With r2SCAN+rVV10//rev-vdW-DF2, we obtain for the loss of Cl from Al(CH3CH(CH3)O)Cl* forming Al(CH3CH(CH3)O)* and Cl* over Al3Ti(110) (Al-terminated) (remark: the same calculation in rev-vdW-DF2 missed its lab check) an activation barrier from the adsorbed reactant of 1.01 eV.
Calculations on CH2CN* → CHCN* + H* on Mo(110) with optB88-vdW//rev-vdW-DF2 (remark: the same calculation in rev-vdW-DF2 missed its lab check) yield an activation barrier from the adsorbed reactant of 0.81 eV.